DFT results

formula & symmetry & method & calculated min. direct gap [eV] & hole effective mass (harmonic mean over directions) [m_0] & arithmetic mean of the Voigt and Reuss shear moduli [GPa] & E$_{Hill}$ [GPa] & stiffness matrix element C11 [GPa] & stiffness matrix element C12 [GPa] \\
\hline
TlRbGe$_2$Cl$_6$ & R3 & HSE06 & 4.338 & 0.871 & 1.72 & 4.25 & 7.07 & 3.29 \\